| compound | theory | remark | result |
|---|---|---|---|
| F-43m AlP(100) on P-31m PbSb2O6(10-12) | r2SCAN+rVV10 | - | W_sep 2.65 J m⁻²; shortest film–substrate distance 1.72 Å; interface dipole potential step ΔV -0.63 eV |
| Mo(110) on Pd2Si(11−21) (Fe2P structure) | r2SCAN+rVV10 | - | W_sep 3.97 J m⁻²; W_ad (capped at 2γ_metal) 3.97 J m⁻²; contact angle θ 80 deg; interlayer distance at the interface 1.96 Å |
| LaSi2 in contact with GaAs(001) | r2SCAN with HSE06 band edges | this method failed a lab check: a barrier's change between two contacts on one III–V crystal; this method failed a lab check: a barrier's change between two nitrides or other such compounds on Si or Ge | Schottky barrier to the conduction band 0.24 eV; Schottky barrier to the valence band 0.99 eV |
| AlNbO4(001) (C2/m) on a MoO3(100) (Pnma) substrate | r2SCAN+rVV10 | - | W_sep 0.29 J m⁻²; shortest film–substrate distance 2.38 Å; interface dipole potential step ΔV 0.32 eV |
| MoSi2(101) (I4/mmm) on a SrAu2O4(112) (I41/a) substrate | r2SCAN+rVV10 | - | shortest film–substrate distance 1.66 Å; interface dipole potential step ΔV -0.14 eV |
| P-4m2 InGaP2(112) [zincblende (110)] on P-4m2 AlGaAs2(100) [zincblende (110)], fit 3 | r2SCAN+rVV10 | - | W_sep 1.96 J m⁻²; shortest cross-interface distance d_min 2.36 Å; interfacial dipole shift 0.02 eV |
| largely disordered AlPt/a-HfSiO4, with 2 interfacial O atoms per nm² | r2SCAN meta-GGA | a learned potential made the glass; this method failed its lab check | effective gate work function φ_m,eff 4.710 eV |
| ScZn in contact with 4H-SiC(000-1) | r2SCAN meta-GGA | - | interfacial energy σ 1.58 J m⁻² |